Calculated properties

crystal & symmetry & system & functional & electronic density of states near the Fermi level (within about 0.4 eV) [states/eV per atom] & spin polarization near the Fermi level [%] & maximum local spin moment [μ_B] & measured \\
\hline
YFeC & P4$_{2}$/mmc, no. 131 & Sr-on-Y substitution (Sr$_{\mathrm{Y}}$), sublattice concentration 1/8 & BLYP & 0.888 & -37.69 & 1.268 & - \\
γ-Fe & - & - & MS-PBEl & 1.058 & -68.64 & 2.741 & ordered moment 0.7 μB (γ (fcc), for Fe, approximate, metastable γ-Fe at low temperature) \\